We ran PW91 on ordered NiGe0.625Si0.375 (Pm, monoclinic) and found that its density of states within about 0.4 eV of the Fermi level is 0.311 states/eV per atom.

We ran LDA on Vac_In^0 in Fe1 In2 Mn1 O6 (P-6m2, hexagonal) (30-atom simulation cell) and found that its density of states within about 0.4 eV of the Fermi level is 0.290 states/eV per atom, its spin polarisation near the Fermi level is -7.66 %, its net spin moment of the cell is 20.96 μB and its largest spin moment on one atom is 3.235 μB.

When Ge_P in C1 Ca2 P2 Sc2 (P-6m2, hexagonal) (12.5% Ge-doped) is calculated with SCAN, the density of states within about 0.4 eV of the Fermi level is 0.273 states/eV per atom.

When Vac_Hf^0 (next to 6 N) in C1 Hf4 N3 (R-3m, rhombohedral) (32-atom simulation cell) is calculated with SCAN, the density of states within about 0.4 eV of the Fermi level is 0.223 states/eV per atom.

We ran WC on lutetium mononitride (I4/mmm, tetragonal) (-0.8% biaxial strain in the (001) plane) and found that its density of states within about 0.4 eV of the Fermi level is 0.059 states/eV per atom.

We ran vdW-DF2 on Co1 Ni3 Si8 (Pm-3m, cubic) and found that its density of states within about 0.4 eV of the Fermi level is 0.212 states/eV per atom.

We ran LAK on RuIr2NiAl4 (R-3m) (remark: doubtful) and found that its density of states within about 0.4 eV of the Fermi level is 0.353 states/eV per atom.

When Sb_Bi in Bi1 Pd1 (P63/mmc, hexagonal) (6.25% Sb-doped) is calculated with r2SCAN, the density of states within about 0.4 eV of the Fermi level is 0.455 states/eV per atom.